{"formula": "(101) HfZr2N4 surface", "sg": "#62", "xc": "DFT (r2SCAN)", "surface energy per unit area [J m-2]": 1.75}